DFT results

1. otherwise H-terminated Si(110), band of the Si-H stretch of SiH bonded to three Si (2 modes per cell) at the reacting site before the step Cl* + H* → HCl(g) (at two bonded surface atoms (Ge-Cl and Ge-H)), cell area 1.3 nm²: GGA-PBEsol (remark: not checked against measurements; rough, from few k-points) in-plane IR intensity per cell (x + y) 46 km/mol
2. amorphous SiO2 with 4.1 OH per nm², band of the rock of CH3 bonded to Si (mixed with the antisymmetric Si-C stretch of CH3 bonded to Si; motion of the slab's own bonds; the 3rd highest in wavenumber of 3 such; 3 modes per cell) at the reacting site after the step O-H* + SiMe3Cl → O-SiMe3* + HCl, 1.5 nm² cell: GGA-PBEsol (remark: not checked against measurements; one small patch, and a learned potential made the glass; the product may have lower forms; less sure, as it couples to atoms that were held; rough, from few k-points) in-plane IR intensity per cell (x + y) 190 km/mol